DFT results

Crystal, Space group, Theory, Bulk modulus [GPa]
Ca5Au2Sn, I4/mcm, r2SCAN, 39
BaAuZn2Ga, I4mm, r2SCAN, 60
lautite (CuAsS), Pnma, r2SCAN, 76
C7H6Br2N4Zn, P2_1/c, r²SCAN+rVV10, 16
ThB2O5, C2/c, r2SCAN, 76
TiNi12Ge3, P4/mmm, r2SCAN, 215
Zr4PtAu, P4/mcc, r2SCAN, 135
KNbF6 (potassium hexafluoroniobate), P4_2/mcm, r2SCAN, 22
Ti4Ir3Zn, Fmmm, r2SCAN, 207
FeSeS, Pmn2_1, r2SCAN, 138
CaLa2RhO6, P2_1/c, r2SCAN, 150
AlTiN2, P4/mmm, r2SCAN, 279
BaMgSnTe3, P2_1/m, r²SCAN+rVV10, 21
Ba3SrMg2Te2O12, R3m, r2SCAN, 128
Ba2Ag5BiS6, C2/m, r2SCAN, 56
AgInGa6, Pmm2, r2SCAN, 61
Ba3Au4Sb2, C2/m, r²SCAN+rVV10, 54
YZr3Al8, R3m, r2SCAN, 110
Fe3CoP4, Pm, r2SCAN, 187
Al2S3 (aluminium sulphide), Cc, r2SCAN, 39
LaMg2ZnP3, P6_3/mmc, r2SCAN, 68
La4Sb2PN2, C2/m, r²SCAN+rVV10, 41
TaNb7, I4/mmm, r2SCAN, 178
Sc4Mg3Cu, P4/mmm, r2SCAN, 56
CrNi15Zn4, P4/mmm, r2SCAN, 194
Ba4SbAsO, Cmcm, r²SCAN+rVV10, 40
CuNi2IrO6, R3, r²SCAN+U, 185
LaTaN2, Pnma, r2SCAN, 209
Y3NbO7, P-1, r2SCAN, 163
Nb2W3, I4/mmm, r2SCAN, 257
Zr2Pd3Au, P4mm, r2SCAN, 165
C10H13AgO2S2, P-1, r²SCAN+rVV10, 11